Simulation summary

## low-density amorphous InGaZnO4 (4.75 g/cm³), O atom (bonded to 2 In and 1 Zn; 3.95 Å from the defect) at an O vacancy holding one H (charge -1; as H on metal; the missing O was bonded to 1 In, 1 Ga and 1 Zn; nearest metals Zn at 1.6 Å, Ga at 2.0 Å, In at 2.5 Å, Ga at 3.2 Å and Zn at 3.7 Å)
r2SCAN results
remark: not checked against measurements; a learned potential made the glass; metals trap two of the electrons, and in HSE06 such forms are almost never as stable as charge +1; without the cell's charged background, about 0.2 eV higher per unit of positive charge; with the core hole its sign may differ
ΔE_B(O 1s, initial state) with respect to the pristine-film O average: 0.18 eV
O 1s binding energy shift in the initial-state approximation, relative to the same atom without the defect: -0.09 eV

## gas-phase SH⁺ formation via e⁻ + Te(SH)2 → Te(SH) + SH⁺ + 2e⁻
ωB97M-V//ωB97X-D3(BJ) results
remark: not checked against measurements
reaction threshold energy from thermochemistry at 0 K: 12.54 eV

## H interstitial in an amorphous Ga-Zn mixed oxide (Ga:Zn = 1:2 by moles of metal), +1 charge, hydroxyl H on an O linked to Zn at 1.89, 1.98 Å, next O at 1.99 Å from H
r2SCAN results
remark: a learned potential made the glass; this method's wavenumbers just missed their lab check
harmonic O-H stretching frequency: 3548 cm-1
d_O-H: 0.974 Å
Bader net charge on hydrogen: 0.61 e

## gas-phase dissociative electron attachment e⁻ + Ga(NEt2)3 → Ga(NEt2)2⁻ + NEt2
r2SCAN-D4//ωB97X-D3(BJ) results
remark: not checked against measurements
reaction threshold energy from thermochemistry at 0 K: 1.32 eV

## polar orthorhombic Hf0.5Zr0.5O2 (space group 29) with cation-site Ca at 3.12% and compensating O vacancies on 1.56% of the O sublattice, coherently strained (001) film, -3% biaxial, disorder represented by one Zr16Hf15CaO63 quasirandom cell, single ferroelectric domain, 1-axis long, 3-axis parallel to the fluorite-referenced polarization
r2SCAN results
remark: not checked against measurements; functionals disagree widely
d33,f (clamped film, out-of-plane): -0.57 pm/V

## Rh(hfac)(CO) adsorbed on Rh(111), hfac: hexafluoroacetylacetonate
rev-vdW-DF2 results
longest C–C bond in the adsorbed species: 1.55 Å
longest intra-adsorbate C-F bond length: 1.36 Å

## gaseous WF4Cl⁺, singlet, cation of: chlorotetrafluorotungsten
ωB97X-D3(BJ) results
W–F interatomic distance (central atom to ligand): 1.802 Å
tungsten–chlorine distance: 2.143 Å
smallest Cl–W–F valence angle: 105 deg
∠(Cl–W–F)_max: 107 deg
smallest ∠(F–W–F): 86 deg
maximum F-W-F angle: 150 deg

## gas-phase reaction Al(CH3CH(CH2)CH3)2(acac) → Al(CH3CH(CH2)CH3)(CH3CHCH2)(acac) + CH3, acac: acetylacetonate
rev-vdW-DF2//PBE0-D3(BJ) results
remark: not checked against measurements
heat of reaction, ΔH, at 298 K: 332.6 kJ mol⁻¹

## CHCHCH* on Si-terminated t-MoSi2(112)
RPBE//rev-vdW-DF2 results
remark: the same calculation in rev-vdW-DF2 missed its lab check
formation energy referenced to gas-phase CH4 and H2: 4.06 eV

## (2×1)-reconstructed Ge(100) surface with each dimer capped by one OH and one H and all OH on the same side of the row, gain peak (mostly the antisymmetric N-C stretch of CH3 bonded to N) in the infrared difference spectrum (after less before, reacting groups only, field normal to the surface, 20 cm-1 line width) of the step O-H* + Hf(NMe2)4 → O-Hf(NMe2)3* + HNMe2, A_cell = 1.3 nm²
r2SCAN+rVV10 results
remark: the product may have lower forms
band position (harmonic approximation): 1176 cm-1

## CH3CH2I adsorbed on Ir(111) precovered with 1.9 hfac per nm², 1.61 nm² cell, hfac: hexafluoroacetylacetonate
optB88-vdW//rev-vdW-DF2 results
remark: the same calculation in rev-vdW-DF2 missed its lab check on clean surfaces
adsorption energy, with more negative values meaning stronger binding: -1.36 eV

## CH3C(O)O + O → CH2C(O)O + OH reaction with all species adsorbed on Mo(321)
rev-vdW-DF2 results
transition-state C–H bond length for the bond being broken: 1.46 Å
TS H···O distance (bond formation): 1.20 Å
imaginary frequency of the transition state (magnitude, rigid slab): 1260 cm-1
Bader charge on the adsorbate in the transition state (net): -1.86 e
ZPVE correction to the forward barrier height: -0.14 eV

## OH-terminated amorphous SiO2 (4.1 OH nm⁻²), band of the O-H stretch of hydrogen-bonded OH bonded to Si (the lower in wavenumber of 2 such; one mode per cell) at the reacting site before the step O-H* + SiH3(NiPr2) → O-SiH3* + HNiPr2, A_cell = 1.5 nm²
PBEsol results
remark: not checked against measurements; one small patch, and a learned potential made the glass
IR intensity per cell from the dynamic dipole normal to the surface: 21 km/mol

## single In impurity atom in a bond-switched amorphous SiO2 network at ordinary density, +1 charge state, average over supercells
r2SCAN results
remark: not checked against measurements; the glass is a bond-switching model
ΔE‡ for 10 Å migration from the lowest-energy site: 1.04 eV

## a free-standing (010) film of 6 cation layers cut from polar orthorhombic (Pca21) HfO2, polar axis c, with 3 H2O taken up on each face per 26 Å² cell
r2SCAN on r2SCAN+rVV10 geometries results
remark: not checked against measurements
energy with respect to the bulk monoclinic (P21/c) phase and isolated H2O at 0 K: -82.3 meV per cation
polymorph energy of the bulk from which the slab was cut, measured from the monoclinic (P21/c) bulk: 61.7 meV per cation

## clean ruthenium (0001) surface, reaction [C4H7O2]* + Hf(NMe2)4 → NMe2* + [C4H7O2]Hf(NMe2)3* (Hf(NMe2)4 = tetrakis(dimethylamido)hafnium) at a full inhibitor layer of butanoic acid (bound by nPrCOOH → C4H7O2* + ½ H2; 6.3 per nm²), less one molecule per cell,, slab cell with a surface area of 1.57 nm²
rev-vdW-DF2//r2SCAN+rVV10 results
remark: not checked against measurements; from a constrained structure, not a true saddle
TS energy relative to separated reactants: 5.80 eV
activation barrier from the adsorbed state: 6.30 eV